Computed values

Crystal  Symmetry  Case  Functional  Remark  Substitution energy [eV]
Ge5Si  P3m1, #156  As dopant on a Si site (site 2 of 2), 1/6 substitution  rVV10  doubtful: it includes the strain energy of another functional's geometry  0.24
CuAlCr4S8  I-4m2  Sb substituting for S (next to 3 Cr and 1 Cu), 1 in 16  DFT (PBE)  -  2.57
TaMoS4  P-6m2, #187  Nb dopant on a Mo site, 1/4 substitution  optB88-vdW  doubtful: it includes the strain energy of another functional's geometry  -0.74
ordered PbHf0.5Ti0.5O3  Amm2, #38  Nb dopant on a Hf site, 1/4 substitution  MACE-MPA-0 (machine-learned potential)  -  2.66